SiMe3(NMe2) adsorbed on amorphous Si3N4 with 4.3 F and 4.3 NH per nm², coverage 0.86 per nm², intact by HSE06-D3//r2SCAN+rVV10 (remark: not checked against measurements; one small patch, and a learned potential made the glass; the surface is metastable, as it has a lower form) → Ead (negative values indicate attraction to the surface) -0.85 eV
AlI₄(ads) → AlI₃(ads) + I(ads) on Al/Cu-terminated η2-CuAl(001) in the b < c < a axis setting by rev-vdW-DF2 (remark: this method puts whole depositions too far uphill) → reaction energy at infinite separation of the adsorbed species -0.10 eV
3C-SiC (space group F-43m), B on C's site next to N on C's site, 3C polytype, charge +1, spin 1/2, about Cs symmetry, nucleus: Si with 3 C at 1.87 to 1.90 Å and 1 B at 1.98 Å, 1.98 Å from the atom with the most spin, mean of 2 alike by HSE06 → N↑ − N↓ in the atom's Voronoi cell 0.080 electrons, atomic s spin population ρs (PAW sphere) 0.003 electrons, atomic p spin population ρp (PAW sphere) 0.046 electrons, integrated d spin density inside the atomic PAW sphere 0.013 electrons
amorphous Ga-Zn mixed oxide with a molar Ga-to-Zn ratio of 1:5, O atom (neighbours Ga at 1.80 Å (which has 3 O), Zn at 2.06 Å (4 O), Zn at 2.11 Å (4 O), Zn at 2.16 Å (4 O); 2.41 Å from the defect) at an O vacancy (charge +2; the missing O was bonded to 2 Ga and 1 Zn; nearest metals Ga at 1.9 Å, Zn at 2.2 Å, Zn at 3.3 Å, Zn at 3.5 Å and Zn at 3.5 Å), broadening width 1 eV, energies corrected to reproduce the experimental peak in ZnO by LAK with a full core hole on r2SCAN geometries (remark: not checked against measurements; a learned potential made the glass; includes a lasting rearrangement of the glass) → O K-edge absorption cross section at the 1st of 5 peaks 0.94 Mb, maximum cross-section σ_max of O K-edge absorption peak 2 of 5 0.69 Mb, oxygen K-edge X-ray absorption cross section at peak 3 of 5 0.79 Mb, O K-edge absorption cross section at the 4th of 5 peaks 0.58 Mb, O K-edge absorption cross section at the 5th of 5 peaks 0.45 Mb
gas-phase ligand-exchange reaction B(CH₂CH₃)₂(CH₃) + Zn(C₂H₅)₂ → B(CH₂CH₃)₃ + Zn(C₂H₅)(CH₃) by PW6B95-D3(BJ)//ωB97X-D3(BJ) (remark: not checked against measurements) → ΔrH(298 K) -11.7 kJ/mol
(0001)-oriented wurtzite AlN between shorted (110)-oriented tungsten electrodes, 8 cation planes thick, bcc W strained to fit the film, abrupt single-domain model, polarized from bottom to top, with one N vacancy in the layer of cation plane 5 from the bottom, one per 42 Å², neutral cell, planes counted from the interface that the polarization points away from by r2SCAN+rVV10 (remark: not checked against measurements) → PDOS of cation plane 1 at the Fermi level 0.011 per eV per cation, PDOS of cation plane 2 at the Fermi level 0.00095 per eV per cation, PDOS of cation plane 3 at the Fermi level 0.00014 per eV per cation, PDOS of cation plane 4 at the Fermi level 4.9e-05 per eV per cation, PDOS of cation plane 5 at the Fermi level 0.00021 per eV per cation, PDOS of cation plane 6 at the Fermi level 0.00048 per eV per cation
α-Al2O3 (space group R-3c), Co on Al's site, net spin 0 μB at charge 0 and 1 μB at charge -1, in a metastable form at charge -1 by r2SCAN + one-dimensional multiphonon theory with HSE06 coupling (remark: a lower electronic state was found; from an extrapolated curve; such values missed their lab check badly, and real capture can be far faster) → electron capture cross-section σn at 300 K via direct multiphonon emission, defect charge q = 0 before capture 6.9e-23 cm²
iridium thermal ALD on Ir(111), precursor IrH(PF₃)₄, second reactant O₂, third reactant NH₃, doses: 10 Pa for 2 s then 100 Pa for 10 s then 100 Pa for 10 s, with 5 s purges by a mean-field microkinetic model on optB88-vdW//rev-vdW-DF2 (worse than guessing on published processes) (remark: this model missed its lab check; etching; that may be false, as this functional puts deposition too far uphill; the outcome rests on a by-product's vapour pressure, which is very unsure; etching may be this functional's error) → net growth per cycle (GPC) of Ir at 400 °C -2.0 atoms/nm²
near-interface Ga dangling bond with three As back-bonds at Al₂O₃/In₀.₅Ga₀.₅As(110), 0.8 Å into the In0.5Ga0.5As from interface 2, the lower (110) face of In0.5Ga0.5As against Al2O3, total charge 0, reaction: Ga-H → bare Ga + H in a nearby bond by HISS + transition-state theory with a kT/h prefactor (remark: one path at one site in one model; the bonds that change differ from those named; the products have a lower arrangement; not checked against measurements) → zero-point-corrected log10 of the reverse reaction rate in s⁻¹ at 125 °C 7.2, zero-point-corrected log10 of the reverse reaction rate in s⁻¹ at 400 °C 9.8
the aqueous cleavage of the Si-O bond of Si(OSiH3)(OH)2-OSiH3 (a cluster model of SiO2) by OH⁻, 2 further explicit waters, etchant at 1 mol/L, associative path by r2SCAN-D4/SMD//B3LYP-D4 (remark: this method missed its lab check) → ΔG of the reactant complex vs. separated reactants (25 °C) -30.9 kJ/mol, G_rel of the Si–O bond-forming, H-transfer transition state TS1 (25 °C, zero at separated reactants) 23.8 kJ/mol, G(adduct intermediate) − G(separated reactants) at 25 °C -10.5 kJ/mol, ΔG of TS2 vs. separated reactants (Si–O cleavage, 25 °C) 14.1 kJ/mol, G(product complex) − G(separated reactants) at 25 °C -35.1 kJ/mol
gas-phase protolysis Ti(N(CH3)2)3Cp + CH3OH → Ti(N(CH3)2)2(CH3O)Cp + HN(CH3)2 by transition-state theory with Eckart tunneling on PBE0-D3(BJ)//ωB97X-D3(BJ) (remark: the same calculation in ωB97M-V missed its lab check on rates) → log10(k∞/cm³ molecule⁻¹ s⁻¹) at 100 °C -19.0, log10(k∞/cm³ molecule⁻¹ s⁻¹) at 200 °C -18.4, log10(k∞/cm³ molecule⁻¹ s⁻¹) at 300 °C -17.9, log10(k∞/cm³ molecule⁻¹ s⁻¹) at 400 °C -17.5
SiI₂CH₃* → SiICH₃* + I* on Si/Ti-terminated Ti₅Si₃(0001) by r2SCAN+rVV10//rev-vdW-DF2 (remark: the same calculation in rev-vdW-DF2 missed its lab check; run without spin, with rev-vdW-DF2's change with spin added; the program warned about an electronic state; no saddle was found on the path) → forward barrier on the proposed reaction coordinate, measured from the adsorbed reactant 0.81 eV